CH3N* ⟶ CH3* + N* at the Si-terminated (011) facet of RhSi (MnP structure type, lattice constants b < a < c); harmonic transition-state theory on rev-vdW-DF2 (remark: this method missed its lab check on barriers); log10 k_fwd (s⁻¹) at 200 °C -9.0; log10 k_fwd (s⁻¹) at 300 °C -5.2; log10 k_fwd (s⁻¹) at 400 °C -2.5; common logarithm of the rate constant of the back reaction in s⁻¹ per site, at 300 °C and unit coverages -6.5
the reaction CH2NC(CH3)NC* → CHNC(CH3)NC* + H* on Ru(0001); harmonic transition-state theory on RPBE//rev-vdW-DF2; log10 k_fwd (s⁻¹) at 200 °C 10.5; log10 k_fwd (s⁻¹) at 300 °C 11.0; log10 k_fwd (s⁻¹) at 400 °C 11.3; common logarithm of the rate constant of the back reaction in s⁻¹ per site, at 300 °C and unit coverages 7.7
*SiI2N(C(CH3)(NCH3))(CH3) → *SiIN(C(CH3)(NCH3))(CH3) + *I on δ-Ni2Si(100) (Ni-term., b < a < c); harmonic transition-state theory on r2SCAN+rVV10//rev-vdW-DF2 (remark: the same calculation in rev-vdW-DF2 missed its lab check on barriers); log10 k_fwd (s⁻¹) at 200 °C 11.6; log10 k_fwd (s⁻¹) at 300 °C 11.8; log10 k_fwd (s⁻¹) at 400 °C 11.9
surface reaction CHCHCC_ads → C2H2_ads + C2_ads at the Al/Ir-terminated (110) surface of IrAl; harmonic transition-state theory on rev-vdW-DF2 (remark: this method missed its lab check on barriers); log10 k_fwd (s⁻¹) at 200 °C -1.0; log10 k_fwd (s⁻¹) at 300 °C 1.4; log10 k_fwd (s⁻¹) at 400 °C 3.1; common logarithm of the rate constant of the back reaction in s⁻¹ per site, at 300 °C and unit coverages -0.2